We ran DFT (r2SCAN) on molybdenum at the coherent interface between Ir(111) and Ru(0001) (solute replaces Ir, solute–interface distance 3.3 Å, concentration 1 atom per 0.77 nm², surface meshes matched 1:1, azimuthal rotation 0°, epitaxial strains in Ru of 0.5% and 0.5%) (remark: not checked against measurements; an idealized interface, with no sites tried inside the Ru) and found that its impurity segregation energy with respect to the substitutional position in bulk Ir (negative = attractive) is 0.18 eV.

We ran DFT (r2SCAN) on Sn at a Σ = 5 (001) twist boundary in fcc Ir (solute swapped for an Ir atom 1.2 Å from the plane of the boundary, one per 0.74 nm² of boundary area) (remark: this method missed its lab check) and found that its impurity segregation energy with respect to the substitutional position in bulk Ir (negative = attractive) is -0.65 eV.

We ran RPBE on cobalt at the coincidence-lattice interface of iridium (111) with the (0001) face of β-phase Si3N4 (solute coverage 1 atom per 1.60 nm², 25:3 coincidence cell, 30° rotation, Si3N4 strained 3.2% and 3.2%) (remark: not checked against measurements; an idealized interface, with no sites tried inside the Si3N4) and found that its solute segregation energy to the lowest-energy site from a substitutional site in bulk Ir (negative if bound) is -0.39 eV.

We ran DFT (r2SCAN) on Co at the coincidence interface of Ir(111) with N-terminated WC-type TaN(0001) (substituting on the most compressed Ir site, one solute atom per 1.02 nm², matched at 16:13 surface cells, rotated by 13.9°, TaN strained by 2.7% and 2.7%) (remark: not checked against measurements; an idealized interface, with no sites tried inside the TaN) and found that its impurity segregation energy with respect to the substitutional position in bulk Ir (negative = attractive) is -0.20 eV.

When Ni at the coincidence-lattice interface between Ir(111) and Si-terminated 3C-SiC(111) (solute coverage 1 atom per 0.77 nm², 4:3 coincidence cell, 30° rotation, SiC strained 1.9% and 1.9%) is calculated with RPBE (remark: not checked against measurements; an idealized interface, with no sites tried inside the SiC), the solute segregation energy to the lowest-energy site from a substitutional site in bulk Ir (negative if bound) is -0.30 eV.

We ran DFT (r2SCAN) on Ge at the Ir/TiN coincidence phase boundary with (111) planes facing each other and Ti-terminated TiN (solute coverage 1 atom per 1.02 nm², 16:13 coincidence cell, 13.9° rotation, TiN strained 0.8% and 0.8%) (remark: not checked against measurements; an idealized interface, with no sites tried inside the TiN) and found that its solute segregation energy to the lowest-energy site from a substitutional site in bulk Ir (negative if bound) is -0.24 eV.

We ran DFT-PBEsol on Cu at the Ir(111)/Ti(0001) coincidence interface (one impurity atom per 1.02 nm², near-coincidence match of 16:13 surface cells, in-plane rotation 13.9°, misfit accommodated by straining the titanium 2.7% and 2.7%) (remark: not checked against measurements; an idealized interface, with no sites tried inside the Ti; the interface's composition is only metastable; a lower structure may exist) and found that its solute segregation energy to the lowest-energy site from a substitutional site in bulk Ir (negative if bound) is -0.29 eV.

We ran RPBE on Ru at the coincidence interface of Ir(111) with N-terminated wurtzite AlN(000-1) (one solute atom per 0.77 nm², matched at 4:3 surface cells, rotated by 30°, AlN strained by 1% and 1%) (remark: not checked against measurements; an idealized interface, with no sites tried inside the AlN) and found that its solute segregation energy to the lowest-energy site from a substitutional site in bulk Ir (negative if bound) is 0.04 eV.